r2SCAN run on Al3GaP4 (space group P-43m, no. 215), Gd dopant on a Ga site, ordered alloy finished: net atomic charge of Gd from Bader analysis, defect charge state 0 = 1.73 e
r2SCAN run on Al3InP4 (space group P-43m, no. 215), Gd dopant on an Al site, ordered alloy finished: net atomic charge of Gd from Bader analysis, defect charge state 0 = 1.72 e